Calculated properties

SCAN run on monoclinic Li₂GeS₃ in No. 9 (remark: doubtful) finished: electron effective mass = 1.33 m_0